Calculated properties

## Bi(HSeO₃)(SeO₃) (Cc, No. 9), magnesium substitutional on bismuth, in the growth that favours it most
r2SCAN+rVV10 with HSE06 band edges results
remark: further charges may be stable
E_form (EF at midgap): 0.44 eV